DFT results

Formula  Space group  System  Method  Result
Ru$_{4}$Zr$_{3}$Sc  No. 166  (10$\bar{1}$0) slab, 3.9 Å film  vdW-DF-C09  electronic DOS in a window of about ±0.2 eV centered on the Fermi energy 1.041 states/eV per atom
Co$_{3}$Fe$_{4}$  No. 139  (101) slab, 8.3 Å film  PBEsol  electronic DOS in a window of about ±0.2 eV centered on the Fermi energy 0.769 states/eV per atom; spin polarisation near the Fermi level -55.99 %; maximum atom-resolved spin moment 2.975 μB